First-principles data

V_O + 2 H near the m-HfO$_2$(001)/a-SiO$_2$ interface (6.2 Å into the amorphous SiO2 from interface 1) was studied in DFT (r2SCAN) (remark: one site in one model; the passivant doesn't stay bonded at the defect; includes a wider rearrangement of the stack; an unsure charge correction; the same calculation in HSE06 missed its lab check), where its (+4/0) charge transition level above the VBM of monoclinic HfO$_2$ equals 2.27 eV.